compound, symmetry, case, theory, result
Cs2SrS2O8, "R-3m, rhombohedral", -, DFT-PBEsol, elastic stiffness c33 32.98 GPa; elastic stiffness c44 20.07 GPa; Poisson's ratio νH in the Hill approximation 0.362; longitudinal wave velocity of the polycrystalline aggregate 3.096 km/s; polycrystalline transverse sound velocity 1.440 km/s; Debye temperature from elastic constants 190.2 K
Cd6MgTe7, "R3m, rhombohedral", -, SOGGA11, theoretical energy gap 1.71 eV
Y2PdTe, "R3m, rhombohedral", -, DFT-PBEsol, mean atomic volume 26.3 Å3/atom
LaCoP, "I41md, tetragonal", under biaxial strain of +0.8% in the (001) plane, BEEF-vdW, mean atomic volume 19.2 Å3/atom